Calculated properties

We ran HSE06 on a substitutional S at the N dangling-bond site (two Si neighbours) close to the Si3N4/GaN polar-face interfaces (2.7 Å deep in a-Si3N4 on Ga-face GaN (0001), interface 1) (remark: one site in one model) and found that its net spin moment (charge state +2) is 0.00 μB, its length of the S atom's shortest bond, to N (charge state +2) is 1.739 Å and its intrinsic atomic orbital (IAO) charge of the S atom (charge state +2) is 0.11 e.

When O_i near the interfaces of the ZrO2/SiO2/Si(001) stack (0.2 Å into the amorphous SiO2 from interface 3, the second interface of SiO2 with ZrO2, bonded to 1 O + 2 Zr at charge 0, bonded to 2 Zr at charge -2) is calculated with HSE06 (remark: one site in one model; the defect moves or rebonds away from this site; its depth differs with its charge), the net spin moment (charge state -1) is 1 μB, the length of the O atom's shortest bond, to Zr (charge state -1) is 2.011 Å, the intrinsic atomic orbital (IAO) charge of the O atom (charge state -1) is -0.56 e and the largest Hirshfeld spin of one atom, on O (charge state -1) is 0.51 μB.

When a Ge dangling bond (backed by two Ge and one O) with added O near the interface of GeO2 on Ge(001) (located in Ge, interface 1 at a distance of 0.8 Å) is calculated with HSE06 (remark: one site in one model; the passivant also bonds to other atoms), the net spin moment (charge state 0) is 1 μB, the length of the O atom's shortest bond, to Ge (charge state 0) is 1.741 Å, the intrinsic atomic orbital (IAO) charge of the O atom (charge state 0) is -0.80 e and the largest Hirshfeld spin of one atom, on Ge (charge state 0) is 0.45 μB.

We ran HSE06 on P on Si's site with added H near the interface of nitrided SiO2 on the polar faces of 4H-SiC (nitrided SiO2/4H-SiC interface 1 (Si face, (0001)), 0.7 Å into the 4H-SiC) (remark: one site in one model) and found that its net spin moment (charge state 0) is 0.00 μB.